Calculated properties

We ran RPBE//rev-vdW-DF2 on the reaction Co(iPr-amd)2(g) + 9/5 SiH(CH3)3(g) → Co(s) + 9/5 Si(CH3)3(N(C(CH3)(NCH(CH3)2))(CH(CH3)2))(g) + 2/5 HCN(g) + 6/5 CH4(g) (iPr-amd: N,N'-diisopropylacetamidinate) (remark: this method missed its lab check, putting depositions too far uphill) and found that its reaction energy (electronic) is -1.55 eV, its reaction free energy at 200 °C with each gas at 1 bar is -1.81 eV, its reaction free energy at 300 °C with each gas at 1 bar is -1.88 eV and its reaction free energy at 400 °C with each gas at 1 bar is -1.95 eV.
When the V_Zr–Ar complex in zirconium disilicide in Cmcm (Ar coordinated by 10 Si) is calculated with r²SCAN, the minimum Ar-Si distance is 2.73 Å and the d(Ar–V_Zr) with the vacancy at the nearest ideal Zr site is 0.04 Å.
We ran RPBE on a single Ni atom adsorbed on Hf(0001) (remark: the same calculation in r2SCAN+rVV10 missed its lab check on metal adatoms; the slab's magnetism may be an artefact) and found that its adatom adsorption energy, E_ads = E(slab+atom) − E(slab) − E(atom) is -4.577 eV.
We ran PBE0-D4//rev-vdW-DF2 on the conversion 2 VF5 (solid) → V2F10 (gas) (chain structure, space group Pnma, 8 formula units per primitive cell) (remark: the same calculation in rev-vdW-DF2 missed its lab check on differences between like compounds) and found that its heat of sublimation at 298 K is 57.7 kJ/mol.
When a Zn atom (with a share of the trapped electrons; neighbours O at 1.90 and 2.05 Å; nearest metal Zn at 2.45 Å; 1.75 Å from the defect) at an O vacancy (charge 0; the missing O was bonded to 1 In and 3 Zn; nearest metals Zn at 1.8 Å, Zn at 1.9 Å, In at 2.2 Å, Zn at 2.8 Å and Zn at 3.4 Å) in In-Zn-O in the amorphous phase (In:Zn at. ratio 1:3) is calculated with HSE06 on r2SCAN geometries (remark: such values missed their lab check; a learned potential made the glass), the ⁶⁷Zn quadrupole coupling C_Q (eQV_zz/h) is 40.7 MHz and the EFG asymmetry parameter η is 0.72.
We ran harmonic transition-state theory on r2SCAN+rVV10//rev-vdW-DF2 on the reaction SiH3N(CH3)2* → SiH2N(CH3)2* + H* on Si-terminated MnP-type RhSi(011) (axes b < a < c) precovered with 3.8 PF3 per nm² (1.58 nm² surface supercell) (remark: the same calculation in rev-vdW-DF2 missed its lab check on clean surfaces' barriers; the layer rearranges into a higher form than its reference, and a lower one may exist; may be too fast, as any rise to the separated fragments isn't counted) and found that its common logarithm of the reaction probability per surface collision from the gas phase at 300 °C, layer blocking not included is 0.0.
We ran harmonic transition-state theory on optB88-vdW//rev-vdW-DF2 on Ni(CH2CHCH2)2(a) → Ni(CH2CHCH2)(CH2CHCH)(a) + H(a) on Si-terminated NiSi2(111) predosed to a coverage of 15.6 Ni atoms/nm² (1.15 nm² surface supercell) (remark: the same calculation in rev-vdW-DF2 missed its lab check on clean surfaces' barriers; an adsorbed state may be short-lived; the barrier may be too low, as DFT didn't follow the whole path; may be too fast, as any rise to the separated fragments isn't counted) and found that its log10 k_fwd (s⁻¹) at 200 °C is 7.9, its log10 k_fwd (s⁻¹) at 300 °C is 8.8 and its log10 k_fwd (s⁻¹) at 400 °C is 9.4.
We ran LAK on r2SCAN geometries on a Ga atom (bonded to 4 O; 3.00 Å from the defect) at interstitial H (charge -1; as a hydroxyl; nearest metals Ga at 2.3 Å, Zn at 2.4 Å, Zn at 2.6 Å, Zn at 2.7 Å and Zn at 2.9 Å) in Ga-Zn-O in the amorphous phase (Ga:Zn at. ratio 1:1) (remark: such values missed their lab check; a learned potential made the glass; metals trap two of the electrons) and found that its ⁷¹Ga NMR quadrupolar coupling parameter C_Q is -19.1 MHz.
When Pt_5 on clean TiC(100) (most stable structure located, not reacted with the substrate) is calculated with GGA-PBEsol (remark: the same calculation in r2SCAN+rVV10 missed its lab check; a larger cell may hold a lower, longer shape; the program warned about an electronic state), the average energy per atom needed to remove all atoms of the cluster from the surface to vacuum as free atoms is 5.87 eV.
When a Hf atom (bonded to 6 O at 2.05 to 2.25 Å; 2.2 Å from the defect's centre; 4.1 Å into the monoclinic HfO2 from the interface) at an O vacancy (charge +1; spin moment 1 μB; 5.9 Å into the monoclinic HfO2 from the interface) in a stack of monoclinic HfO2(001) on amorphous SiO2 is calculated with PBEsol ΔSCF on HSE06 geometries (remark: atoms' shifts narrowly missed their lab check; one small model of the interface; includes a move of the unpaired electrons, which photoemission may not show; the frozen core made Hf's shifts 21% too large in test molecules), the screening part of the defect-induced Hf 4f core-level shift (same atom, with vs. without the defect) is -0.31 eV.
We ran PBEsol (partly with r2SCAN force constants) + T-matrix and Boltzmann transport on the point defect Au_Ga in indium gallium zinc oxide in R3m (chemically ordered cell with 1 × 10²⁰ neutral defects per cm³, at 300 K within the relaxation time approximation) (remark: the same calculation in r2SCAN missed its lab check; the real, disordered material conducts heat much less well) and found that its phonon mean free path Λ corresponding to a normalized cumulative thermal conductivity of 50% is 180 nm.
We ran ωB97M-V//r2SCAN+rVV10 on the reaction Hf* + 4 F* + 2 Sn(acac)2(g) → Hf vacancy + HfF2(acac)2(g) + 2 SnF(acac)(g) at a top Hf atom (originally bonded to 6 F) on HfF4 surface with (-111) orientation (surface unit cell of 1.78 nm²) (remark: r2SCAN+rVV10 missed its lab check on which materials etch) and found that its energy of the overall reaction per atom removed is 1.90 eV.
We ran RPBE-D3//r2SCAN+rVV10 on HNMe2 adsorbed on amorphous Si3N4 with 4.3 F and 4.3 NH per nm² (molecularly adsorbed at 0.86 per nm²) (remark: not checked against measurements; one small patch, and a learned potential made the glass; the surface is metastable, as it has a lower form) and found that its E_ads (negative for stable adsorption) is -1.00 eV.
We ran HSE on a Si_Ga-H_i pair in wurtzite gallium(III) nitride (net magnetization 1 μB (q = +1), 0 μB (q = 0)) (remark: one charge is never the lowest (negative U); the pair isn't bound at some charges) and found that its ΔQ (+1/0) is 1.87 amu^½ Å and its largest atomic displacement between the +1 and 0 charge states is 0.27 Å.
We ran TASK on interstitial H near the interface of SiO2 on relaxed Si0.25Ge0.75(001) (site in a-SiO2 at 1.5 Å from interface no. 2, bound to 1 O in the +1 state and to 1 Si in the -1 state) (remark: one site in one model; one charge is only metastable; the H stays a proton, with its electrons on the stack's own atoms; its depth differs with its charge; the same calculation in HSE06 missed its lab check) and found that its energy of the 0/-1 transition level relative to the valence-band edge of Si0.25Ge0.75 is -0.20 eV.
We ran r2SCAN-D4/SMD//B3LYP-D4 on the aqueous cleavage of the In-N bond of InF2(H2O)-NHIn(OH)2(H2O) (a cluster model of InN) by H2O2 (keeping its O-O bond) (3 further explicit waters, etchant at 1 mol/L, a path on which the metal first binds the new group) (remark: this method missed its lab check; the metal has fewer neighbors than in many solids, so may react far more easily than its film; the metal may hold too few waters; ωB97M-V's barriers on metals are below measured ones; forms with a further bridge, which can be much lower, were left out) and found that its Gibbs free energy barrier at 25 °C (largest rise from the reactants or any preceding minimum) is 64.0 kJ/mol and its per-bond log10 TST rate (rate in s⁻¹) for 1 M etchant at T = 25 °C is 1.6.
When Zr in place of one Rh atom 1.8 Å below the Rh(100) surface is calculated with rev-vdW-DF2, the height h of Zr above the top atoms of the bare surface is -1.72 Å, the distance of Zr from the ideal lattice position is 0.10 Å, the nearest-neighbor Zr–Rh distance is 2.66 Å, the Bader charge of the zirconium atom is 1.59 e and the largest host-lattice atomic displacement u_max is 0.09 Å.
We ran HSE on Al on Hf's site next to interstitial H in HfO2 in Pca21 (charge -1, spin 1/2, about C1 symmetry, nucleus: H with 1 O at 0.98 Å and 1 Hf at 2.38 Å, part of the defect, 2.74 Å from the atom with the most spin) (remark: this charge is never the stable one; the electron may be partly the host's own) and found that its smallest-magnitude principal value of the ¹H hyperfine tensor is 18.0 MHz, its median-magnitude eigenvalue of A(¹H) is 18.9 MHz and its largest-magnitude principal value of the ¹H hyperfine tensor is 23.3 MHz.
When a regular Si-Si bond with 2 added F atoms near the SiO2/Si0.75Ge0.25(001) interface, Si0.75Ge0.25 strained to Si (depth in Si0.75Ge0.25 = 1.6 Å, relative to interface 1) is calculated with r²SCAN (remark: one site in one model; its depth differs with its charge; not checked against measurements), the defect passivation energy with a reservoir of F2 molecules and a mid-gap Fermi level in Si0.75Ge0.25 (negative for an exothermic reaction) is -8.03 eV and the passivation reaction energy (negative if exothermic) from 2 HF, releasing H2 (Fermi level at mid-gap of Si0.75Ge0.25) is -2.39 eV.
When a neutral S atom on C's site in H-covered (111) surface of diamond (surface cell area 0.88 nm²) is calculated with r2SCAN+rVV10 (remark: this method missed its lab check; a carrier lies partly on the slab's underside; includes a rearrangement of the surface; its electronic state is in doubt), the segregation energy to the second atomic layer, referenced to the eighth layer (negative if favorable) is -4.38 eV.
When an O atom (neighbours Zn at 1.94 Å (which has 4 O), In at 2.17 Å (5 O), In at 2.23 Å (6 O), In at 2.29 Å (6 O)) in a-In–Ga–Zn–O with cation ratio In:Ga:Zn = 2:2:1 (melt-quench model no. 1, without defects, 1 eV smearing, energy calibration from the experimental ZnO peak position) is calculated with r2SCAN with half a core hole (remark: such values missed their lab check; a learned potential made the glass), the oxygen K-edge XAS onset (0.25 Mb cross-section threshold) is 531.27 eV, the E_centroid (O K-edge XAS, 528–548 eV) is 538.50 eV, the position of the 1st of 4 absorption peaks at the O K edge is 532.7 eV, the O K-edge XAS peak position (peak 2 of 4) is 534.0 eV, the O K-edge absorption peak energy (3rd of 4 peaks) is 538.1 eV and the O K-edge XAS peak position (4th of 4 peaks) is 540.2 eV.
We ran PBEsol on r2SCAN geometries on the recoil ejection of F from the surface of initially bare cubic TaN(100), then modified (added F: 1.3 per nm²) (fluorine at the very top of the slab, attached through 1 F–Ta bond, recoiling perpendicularly outward, 0 K, 0.77 nm² cell) (remark: not checked against measurements) and found that its energy cost of removing a neutral fluorine atom with all atomic positions fixed is 6.36 eV.
We ran r²SCAN on a freestanding 1.17 nm (10-10) film of ruthenium metal in P6_3/mmc (10-layer slab, Ru-terminated on both sides with an as-cut outer interlayer spacing of 0.78 Å, ordered F adlayer on the top surface at 8.7 atoms/nm²) (remark: magnetic here, unlike the bulk, perhaps spuriously; functionals differ widely on its moments) and found that its highest atom-resolved magnetic moment is 0.48 μ_B, its min. on-site moment μ_min (negative if antiparallel to μ_max) is -0.43 μ_B and its sum of local magnetic moments per 11-atom cell is 0.26 μ_B.
When Sb on Mg's site in MgO in Fm-3m (charge -1, no free-carrier scattering, 1e20 defects/cm³) is calculated with PBEsol (partly with r2SCAN force constants) + T-matrix and Boltzmann transport (remark: the same calculation in r2SCAN missed its lab check on dopants that give free carriers; may not be converged in the phonon mesh), the lattice thermal conductivity κ_L at 300 K in the mass-only approximation for defect scattering is 43.8 W/mK.